First-principles data

Formula & System & Method & Remark & Result \\
\hline
SiCl4 adsorbed on Si-terminated Mo3Si(110) precovered with 5.9 Si per nm² & 1.35 nm² cell & RPBE//rev-vdW-DF2 & the same calculation in rev-vdW-DF2 missed its lab check on clean surfaces & ΔE_ads (negative for stable adsorption) 0.22 eV; adsorption energy difference from the bare surface (positive if weaker) -0.08 eV \\
SiH2I2 on fluorinated anatase TiO2(101), 5.2 terminal + 5.2 bridging F per nm² & 0.86 intact molecules per nm² & RPBE-D3//r2SCAN+rVV10 & not checked against measurements; at best metastable, as a reacted form is lower in r2SCAN+rVV10 & binding energy to the surface (negative if bound) -0.43 eV \\
N2H4 on hydroxylated wz-ZnO(0001) with 5.6 nm⁻² bridging OH & 0.92 intact molecules per nm² & ωB97M-V//r2SCAN+rVV10 & not checked against measurements; the slab has an unscreened polarization field; a bond of the surface opens & binding energy to the surface (negative if bound) -1.56 eV \\
SiCl4 adsorbate on a tetragonal WSi2(112) slab with Si termination and a pre-existing Cl adlayer of 8.0 atoms nm⁻² & periodic surface cell of 1.24 square nanometres & rev-vdW-DF2 & this method missed its lab check on clean surfaces; the surface itself rearranges; the layer has a lower arrangement that the search missed; may include a further rebuilding of the surface & ΔE_ads (negative for stable adsorption) -0.34 eV; adsorption energy difference from the bare surface (positive if weaker) 0.07 eV \\
SiH2(NEt2)2 adsorbed on amorphous Al2O3 with 7.2 F per nm² & 0.45 intact molecules per nm² & HSE06-D3//r2SCAN+rVV10 & not checked against measurements; one small patch, and a learned potential made the glass; the surface is metastable, as it has a lower form & binding energy to the surface (negative if bound) -1.92 eV \\
Ru(Me-amd)2(CO)2 adsorbed on Al/Ru-terminated RuAl(110) & Me-amd: N,N'-dimethylacetamidinate & r2SCAN+rVV10//rev-vdW-DF2 & the same calculation in rev-vdW-DF2 missed its lab check; some starts fell apart, so it may be short-lived; the slab's lower magnetic state isn't used & ΔE_ads (negative for stable adsorption) -4.88 eV; E_f [Ru(s)/CH4(g)/NH3(g)/H2O(g)/H2(g) references] 10.04 eV \\
CH3 on the Si-terminated (10-12) surface of NbSi2 precovered with 9.1 Cl/nm² & periodic surface cell of 1.53 square nanometres & RPBE//rev-vdW-DF2 & the same calculation in rev-vdW-DF2 missed its lab check on clean surfaces; the surface itself rearranges; the layer rearranges into a higher form than its reference, and a lower one may exist; the layer has a lower arrangement that the search missed; the search may have missed a lower arrangement of the layer; may include a further rebuilding of the surface & ΔE_ads (negative for stable adsorption) -1.30 eV; adsorption energy difference from the bare surface (positive if weaker) 0.73 eV \\
Si2H6 adsorbed on Mo(321) precovered with 7.2 Cl per nm² & 1.11 nm² cell & RPBE//rev-vdW-DF2 & the same calculation in rev-vdW-DF2 missed its lab check on clean surfaces; the layer rearranges into a higher form than its reference, and a lower one may exist; an adsorbed state may be short-lived; it may split as it lands & ΔE_ads (negative for stable adsorption) 0.74 eV; adsorption energy difference from the bare surface (positive if weaker) 2.61 eV \\
HI adsorbed on the Al-terminated (001) face of θ-CuAl2 after iodine preadsorption to 6.8 atoms per nm² & periodic surface cell of 1.46 square nanometres & rev-vdW-DF2 & this method missed its lab check on clean surfaces & ΔE_ads (negative for stable adsorption) -0.25 eV \\
Hf(NMe2)4 adsorbed on AlN(0001), with OH on three in four of the top Al atoms and H2O on the rest & coverage 1.00 per nm², intact & ωB97M-V//r2SCAN+rVV10 & not checked against measurements; the slab has an unscreened polarization field; the surface is metastable, as it has a lower form; at best metastable, as a reacted form is lower in r2SCAN+rVV10 & binding energy to the surface (negative if bound) -1.18 eV \\
Ti(NMe2)4 adsorbed on clean Pd(111) & 0.95 intact molecules per nm² & vdW-DF2 & the same calculation in r2SCAN+rVV10 missed its lab check & binding energy to the surface (negative if bound) -1.42 eV \\
c-[CH(SiH3)CHCHCHCH] adsorbed on Mo5Si3(110) with Si termination & - & optB88-vdW//rev-vdW-DF2 & the same calculation in rev-vdW-DF2 missed its lab check; some starts fell apart, so it may be short-lived & ΔE_ads (negative for stable adsorption) -1.64 eV; ΔEf (vs. SiH4(g), CH4(g), H2(g)) 4.33 eV \\